Simulation summary

Within r2SCAN, monoclinic Rh₇Ga₅Ba₂₀O₄₄ (Pm) is found to have a barium 5d density of states at the Fermi energy per eV per barium atom of 0.027, a gallium 4s density of states at the Fermi energy per eV per gallium atom of 0.002, a gallium 4p density of states at the Fermi energy per eV per gallium atom of 0.004, a rhodium 4d density of states at the Fermi energy per eV per rhodium atom of 0.76 and an oxygen 2p density of states at the Fermi energy per eV per oxygen atom of 0.14.

monoclinic Rh₂La₅ (C2/c) was studied in r2SCAN, where its shortest La–Rh bond length equals 2.76 angstrom.

La2Au3SnGe4 (P-4m2) was studied in r2SCAN, where its avg. Bader charge (La) equals 1.62 e, its avg. Bader charge (Au) equals -0.96 e, its avg. Bader charge (Sn) equals 0.05 e and its avg. Bader charge (Ge) equals -0.10 e.

monoclinic PdSr₃Si₂ (P2₁/c) was studied in r2SCAN, where its atomic volume equals 28.8 A^3/atom.